Crystal  System  Method  Remark  Result
vacuum-separated Hf$_{0.5}$Zr$_{0.5}$O$_{2}$ (001) slab containing 6 cation planes and constructed from the non-centrosymmetric orthorhombic structure (space group Pca2_1)  polar axis c, Hf and Zr in alternate planes, with 2 × (O added as a peroxide) on each face per 26 Å² cell, faces named by its polarization as cut  HSE06 on r2SCAN+rVV10 geometries  not checked against measurements; the film left that phase as it relaxed, and what it became depends on the search; the k-mesh can miss a band edge  ionization potential of the positively poled surface 8.52 eV; χ (P⁺ surface) 3.96 eV
a free-standing (110) film of 8 cation layers cut from tetragonal (P42/nmc) HfO2  indexed on a 3.6 × 3.6 × 5.2 Å cell, in-plane lattice relaxed, with areas as cut, bare  r2SCAN+rVV10  not checked against measurements; the k-mesh can miss a band edge  depth of the valence band maximum below the higher of the two surface vacuum levels 7.74 eV; ionization energy of the surface with the lower vacuum level 7.66 eV; electron affinity (EA) at the higher-vacuum-level face 3.58 eV; χ (surface with lower E$_{vac}$) 3.50 eV